| Compound | Symmetry | System | Functional | Remark | Result |
|---|---|---|---|---|---|
| TiSi | No. 62 | freestanding [001]-oriented nanowire, 0.48 nm in diameter,, 6 atoms per unit cell, composition Ti₃Si₃, T = 300 K, transport along the wire axis | r²SCAN | not checked against measurements; partly reconstructed from the ideal cut; magnetic here, unlike the bulk, perhaps spuriously; functionals differ widely on its moments | ballistic conductance (Fermi level shifted by -0.2 eV) 0.980 G₀; ballistic conductance (Fermi level shifted by -0.1 eV) 1.00 G₀; ballistic conductance (Fermi level shifted by +0.1 eV) 1.18 G₀; ballistic conductance (Fermi level shifted by +0.2 eV) 1.74 G₀ |
| NiAl | No. 221 | freestanding [110]-oriented nanowire, 1.15 nm in diameter,, 36 atoms per unit cell, composition Al₁₈Ni₁₈, T = 300 K, transport along the wire axis | RPBE on rescaled r²SCAN geometries | not checked against measurements; functionals differ widely on its moments; its moments gain little, and may vanish with more k-points | ballistic conductance 12.2 G₀; ballistic conductance per cross-sectional area 0.875 ×10¹⁵ S/m²; ratio to the bulk's ballistic conductance per area 0.878; ratio to the bulk's conductivity (at the same constant relaxation time) 0.453 |
| NiSi | No. 62 | freestanding [010]-oriented nanowire, 0.8 nm in diameter,, 14 atoms per unit cell, composition Ni₇Si₇, T = 300 K, transport along the wire axis | PBEsol on rescaled r²SCAN geometries | not checked against measurements; partly reconstructed from the ideal cut; functionals differ widely on its moments; its moments gain little, and may vanish with more k-points | ballistic conductance (Fermi level shifted by -0.2 eV) 2.92 G₀; ballistic conductance (Fermi level shifted by -0.1 eV) 3.18 G₀; ballistic conductance (Fermi level shifted by +0.1 eV) 4.26 G₀; ballistic conductance (Fermi level shifted by +0.2 eV) 3.93 G₀ |
| Al | No. 225 | freestanding [100]-oriented nanowire, 0.87 nm in diameter,, 15 atoms per unit cell, T = 300 K, transport along the wire axis | r²SCAN | not checked against measurements | ballistic conductance 8.62 G₀; ballistic conductance per cross-sectional area 1.12 ×10¹⁵ S/m²; ratio to the bulk's ballistic conductance per area 0.759; ratio to the bulk's conductivity (at the same constant relaxation time) 0.538 |
| RhSi | No. 62 | freestanding [010]-oriented nanowire, 0.47 nm in diameter,, 4 atoms per unit cell, composition Rh₂Si₂, T = 300 K, transport along the wire axis | PBEsol on rescaled r²SCAN geometries | not checked against measurements; very sensitive to the Fermi level | ballistic conductance (Fermi level shifted by -0.2 eV) 1.00 G₀; ballistic conductance (Fermi level shifted by -0.1 eV) 1.06 G₀; ballistic conductance (Fermi level shifted by +0.1 eV) 3.50 G₀; ballistic conductance (Fermi level shifted by +0.2 eV) 4.18 G₀ |
| TiSi₂ | No. 70 | freestanding [010]-oriented nanowire, 0.44 nm in diameter,, crystal axes a, b, c in increasing length, each repeating unit containing 9 atoms as Ti₃Si₆, conduction along the wire length at 300 K | r²SCAN | not checked against measurements; partly reconstructed from the ideal cut; magnetic here, unlike the bulk, perhaps spuriously; gapped, so only thermal carriers conduct and the value is very unsure | ballistic conductance 0.000 G₀; ballistic conductance per cross-sectional area 0.000 ×10¹⁵ S/m²; ratio to the bulk's ballistic conductance per area 0.000; ratio to the bulk's conductivity (at the same constant relaxation time) 0.000 |
| Ag | No. 225 | freestanding [110]-oriented nanowire, 0.78 nm in diameter,, 8 atoms per unit cell, T = 300 K, transport along the wire axis | PBEsol + non-self-consistent spin-orbit coupling on rescaled r²SCAN geometries | not checked against measurements | ballistic conductance (Fermi level shifted by -0.2 eV) 5.98 G₀; ballistic conductance (Fermi level shifted by -0.1 eV) 5.99 G₀; ballistic conductance (Fermi level shifted by +0.1 eV) 5.69 G₀; ballistic conductance (Fermi level shifted by +0.2 eV) 5.08 G₀ |
| Os | P63/mmc | free-standing 1.23 nm diameter [2-1-10] nanowire, 23 atoms per repeat, 300 K, current along the wire | RPBE on rescaled r²SCAN geometries | not checked against measurements; functionals differ widely on its moments; its moments gain little, and may vanish with more k-points | ballistic conductance (Fermi level shifted by -0.2 eV) 21.4 G₀; ballistic conductance (Fermi level shifted by -0.1 eV) 20.7 G₀; ballistic conductance (Fermi level shifted by +0.1 eV) 20.6 G₀; ballistic conductance (Fermi level shifted by +0.2 eV) 19.9 G₀ |
| WSi₂ | No. 139 | freestanding [100]-oriented nanowire, 1.06 nm in diameter,, 21 atoms per unit cell, composition W₇Si₁₄, T = 300 K, transport along the wire axis | PBEsol + non-self-consistent spin-orbit coupling on rescaled r²SCAN geometries | not checked against measurements; functionals differ widely on its moments; its moments gain little, and may vanish with more k-points | ballistic conductance 5.20 G₀; ballistic conductance per cross-sectional area 0.460 ×10¹⁵ S/m²; ratio to the bulk's ballistic conductance per area 3.51; ratio to the bulk's conductivity (at the same constant relaxation time) 1.44 |
| Pt | No. 225 | freestanding [111]-oriented nanowire, 0.73 nm in diameter,, 19 atoms per unit cell, T = 300 K, transport along the wire axis | r²SCAN on rescaled PBEsol geometries | not checked against measurements | ballistic conductance 4.55 G₀; ballistic conductance per cross-sectional area 0.826 ×10¹⁵ S/m²; ratio to the bulk's ballistic conductance per area 0.412; ratio to the bulk's conductivity (at the same constant relaxation time) 0.341; share of the ballistic conductance in the majority spin channel 54 % |
| Ta | No. 229 | freestanding [100]-oriented nanowire, 0.65 nm in diameter,, 6 atoms per unit cell, T = 300 K, transport along the wire axis | PBEsol on rescaled r²SCAN geometries | not checked against measurements | ballistic conductance (Fermi level shifted by -0.2 eV) 6.52 G₀; ballistic conductance (Fermi level shifted by -0.1 eV) 7.02 G₀; ballistic conductance (Fermi level shifted by +0.1 eV) 8.01 G₀; ballistic conductance (Fermi level shifted by +0.2 eV) 9.33 G₀ |
| NbAs | I41md | free-standing 0.43 nm diameter [110] nanowire, 4 atoms per repeat, as Nb2As2, 300 K, current along the wire | r²SCAN | not checked against measurements; magnetic here, unlike the bulk, perhaps spuriously | ballistic conductance (Fermi level shifted by -0.2 eV) 1.48 G₀; ballistic conductance (Fermi level shifted by -0.1 eV) 1.50 G₀; ballistic conductance (Fermi level shifted by +0.1 eV) 1.51 G₀; ballistic conductance (Fermi level shifted by +0.2 eV) 1.73 G₀ |